When a ruthenium adatom on the (10-10) face of hcp ruthenium (most stable termination, unreconstructed) is calculated with RPBE (remark: not checked against measurements; may include the magnetism of the slab's underside; uses lower magnetic states in which it wasn't relaxed), the formation energy with respect to the bulk is 0.68 eV.

When cyclo[CCCHCHCHCH]* → CCHCHCHCHC* on Rh(111) is calculated with rev-vdW-DF2 (remark: not checked against measurements), the ΔE of reaction with adsorbates at infinite separation is -0.56 eV.